r²SCAN run on SrNi6Al12 (R-3m) finished: resistivity × MFP, worst axis = 35.5 ×10⁻¹⁶ Ω m²
r²SCAN run on ThIr₃B₂ (P6/mmm, #191) finished: resistivity × MFP, worst axis = 38.4 ×10⁻¹⁶ Ω m²
r²SCAN run on CaIrIn2Al2 (Pmma) finished: resistivity × MFP, worst axis = 44.7 ×10⁻¹⁶ Ω m²
r²SCAN run on Cr₈Co (I4/mmm, #139) finished: resistivity × MFP, worst axis = 21.1 ×10⁻¹⁶ Ω m²
r²SCAN run on La₄AgSnO (Cmcm, #63) finished: resistivity × MFP, worst axis = 55.0 ×10⁻¹⁶ Ω m²
r²SCAN run on RbBa₂OsO₆ (P2₁/c, #14) finished: resistivity × MFP, worst axis = 197 ×10⁻¹⁶ Ω m², current spin polarisation P = 100 %
r²SCAN run on LaZn₃Ga₃ (P2₁/m, #11) finished: resistivity × MFP, worst axis = 30.9 ×10⁻¹⁶ Ω m²
r²SCAN run on TiFe₆Sn₆ (P6/mmm, #191) finished: resistivity × MFP, worst axis = 138 ×10⁻¹⁶ Ω m²
r²SCAN run on BaSrZn2Ge2 (P-3m1) finished: resistivity × MFP, worst axis = 183 ×10⁻¹⁶ Ω m²
r²SCAN run on LaNi₆Zn₆ (Immm, #71) finished: resistivity × MFP, worst axis = 26.3 ×10⁻¹⁶ Ω m²
r²SCAN run on Y2Ni6Ge3 (P-62m) finished: resistivity × MFP, worst axis = 19.6 ×10⁻¹⁶ Ω m²
r²SCAN run on Hg₅Tl₂Te (Cm, #8) finished: resistivity × MFP, worst axis = 260 ×10⁻¹⁶ Ω m²
r²SCAN run on Ti5Mn4Rh (P4/mmm) finished: resistivity × MFP, worst axis = 64.8 ×10⁻¹⁶ Ω m²
r²SCAN run on PdAu₃Zn (P1̄, #2) finished: resistivity × MFP, worst axis = 11.7 ×10⁻¹⁶ Ω m²
r²SCAN run on Au₅InTe (P4/mmm, #123) finished: resistivity × MFP, worst axis = 14.3 ×10⁻¹⁶ Ω m²
r²SCAN run on HfTa3Ni2 (Fmm2) finished: resistivity × MFP, worst axis = 13.5 ×10⁻¹⁶ Ω m²
r²SCAN run on ZrCuIn (P6̄2m, #189) finished: resistivity × MFP, worst axis = 55.7 ×10⁻¹⁶ Ω m²
r²SCAN run on Zr₆C₄As (Cmcm, #63) finished: resistivity × MFP, worst axis = 97.5 ×10⁻¹⁶ Ω m²
r²SCAN run on Mg₂Zn₃Al (R3̄m, #166) finished: resistivity × MFP, worst axis = 11.0 ×10⁻¹⁶ Ω m²
r²SCAN run on Pd2Au6Sn (P42/mnm) finished: resistivity × MFP, worst axis = 16.4 ×10⁻¹⁶ Ω m²
r²SCAN run on CaAg₄In₈ (I4/mmm, #139) finished: resistivity × MFP, worst axis = 17.3 ×10⁻¹⁶ Ω m²
r²SCAN run on NiAu₂Sn₄ (R3̄m, #166) finished: resistivity × MFP, worst axis = 16.6 ×10⁻¹⁶ Ω m²
r²SCAN run on Sc₆MgAl (P4/mmm, #123) finished: resistivity × MFP, worst axis = 30.3 ×10⁻¹⁶ Ω m², current spin polarisation P = -1 %
r²SCAN run on La2MnGe4 (Amm2) finished: resistivity × MFP, worst axis = 64.4 ×10⁻¹⁶ Ω m²
r²SCAN run on LaIrAsF (P4/nmm, #129) finished: resistivity × MFP, worst axis = 190 ×10⁻¹⁶ Ω m²
r²SCAN run on La₂Ni₇Ga₁₂ (P6̄, #174) finished: resistivity × MFP, worst axis = 57.8 ×10⁻¹⁶ Ω m²
r²SCAN run on Mn₂Ir₉Zn (P4/mmm, #123) finished: resistivity × MFP, worst axis = 10.8 ×10⁻¹⁶ Ω m²
r²SCAN run on Sc₃Ni₂RhSn₃ (P6̄2m, #189) finished: resistivity × MFP, worst axis = 106 ×10⁻¹⁶ Ω m²
r²SCAN run on Sc5BS4 (I4/m) finished: resistivity × MFP, worst axis = 19.6 ×10⁻¹⁶ Ω m²
r²SCAN run on Hf₅Co₂ (C2/c, #15) finished: resistivity × MFP, worst axis = 45.2 ×10⁻¹⁶ Ω m²
r²SCAN run on SrNiAs (P6̄m2, #187) finished: resistivity × MFP, worst axis = 67.6 ×10⁻¹⁶ Ω m²
r²SCAN run on ordered Ta₀.₈Nb₀.₂Ir (P4/mmm, #123) finished: resistivity × MFP, worst axis = 8.99 ×10⁻¹⁶ Ω m²